DFT results

* BaSrTi2O6 in R3m: DFT-PBE a 5.664 Å, lattice parameter c 13.96 Å, ρ$_{calc}$ 5.349 g/cm^3, avg. NN distance r$_{NN}$ 2.055 Å, distance from titanium to the closest atom in its first coordination shell 1.883 Å, maximum first-shell bond length around titanium 1.885 Å